Calculated properties

HSE06 + SOC gives electrons in Cu2Ga2TeSe3 (C2) a Seebeck coefficient (1e+18 cm⁻³ doping, 300 K) of -220 uV/K, a Seebeck coefficient (1e+19 cm⁻³ doping, 300 K) of -76 uV/K and a Seebeck coefficient (1e+20 cm⁻³ doping, 300 K) of -23 uV/K.
hybrid DFT (HSE06) gives the S 2p3/2 core level of Ge2SeS (P21/m) an electron binding energy with the valence band edge E_v taken as zero of 161.10 eV.